We ran PBEsol on rutile ZnF2 (space group P42/mnm) (+1.6% uniaxial strain along [100], other dimensions held) and found that its average nearest-neighbour interatomic distance is 2.048 angstrom, its distance from fluorine to the closest atom in its first coordination shell is 2.048 angstrom and its longest F–neighbour distance in the first coordination sphere is 2.049 angstrom. We ran PBEsol on LaRu3SiSb (space group P-6m2) (-0.8% uniaxial strain along [1-100]) and found that its unit-cell edge length a is 5.712 angstrom, its cell length c is 3.804 angstrom, its ρ$_{calc}$ is 9.100 g cm⁻³, its average nearest-neighbour interatomic distance is 2.615 angstrom, its distance from silicon to the closest atom in its first coordination shell is 2.451 angstrom and its longest Si–neighbour distance in the first coordination sphere is 2.460 angstrom. When orthorhombic HfZrTi$_2$Si$_8$ (space group Amm2, No. 38) is calculated with PBE (remark: doubtful: it includes the strain energy of another functional's geometry), the formation energy is -0.6 eV atom⁻¹. We ran PET-OMAD-S (machine-learned potential) on monoclinic ordered Ge$_{0.75}$Si$_{0.25}$ (space group P2$_1$/m, No. 11) and found that its V/N is 22 A^3/atom. We ran PBEsol on K2TaNbO6 (space group P4/mmm) and found that its unit-cell edge length a is 3.988 angstrom, its cell length c is 7.977 angstrom, its ρ$_{calc}$ is 5.864 g cm⁻³, its average nearest-neighbour interatomic distance is 2.157 angstrom, its distance from tantalum to the closest atom in its first coordination shell is 1.994 angstrom and its longest Ta–neighbour distance in the first coordination sphere is 1.997 angstrom. When an ultrathin sheet of Sb$_2$S$_3$ (antimony trisulfide) is calculated with HSE06@PBE, the calculated bandgap energy is 1.8 eV. When monoclinic InGaSeTe (space group Cm, No. 8) (-1.5% biaxial strain in the (100) plane) is calculated with PBEsol, the DOS near E$_F$ (about ±0.4 eV) is 0.402 states/eV per atom, the E$_{strained}$ − E$_{unstrained}$ is 3.989 meV atom⁻¹ and the mean biaxial stress (tension positive) is -1.654 GPa. When trigonal ScBP$_2$ (space group P-3m1, No. 164) (+0.75% uniaxial strain along [0001]) is calculated with PBE+D3(BJ), the V/N is 14 A^3/atom.